Calculated properties

Within r2SCAN, germanium-doped anatase TiO$_{2}$ (I41/amd), 6.25% Ti-site substitution, 1.8×10²¹ cm⁻³ (neutral dopants in a periodic supercell, undoped r2SCAN lattice parameters) (remark: not checked against measurements) is found to have an average linear lattice strain if the cell were allowed to relax of -0.149 %, a strain along the c axis if the cell were allowed to relax of 0.050 %, a basal-plane strain upon cell relaxation of -0.248 %, a relative change in lattice parameter per unit dopant concentration of -0.81 Å³ and a calculated band gap change due to dopant-induced lattice strain alone of 0.018 eV.